Simulation summary

| formula | space group | theory | bulk modulus B [GPa] | lab value |
|---|---|---|---|---|
| MgZnHg4S6 | Cm | PET-OMat-S+D3(BJ) (machine-learned potential) | 59 | - |
| Mg4LaGa3 | P4/mmm | DFT (PBEsol) | 54 | - |
| MgGa2O4 | Cmce | DFT (PBEsol) | 126 | MgGa2O4 (spinel, Fd-3m): bulk modulus = 192 GPa (derived from measured elastic constants) |
| AgLi2LaBi2 | P-3m1 | DFT (PBEsol) | 49 | - |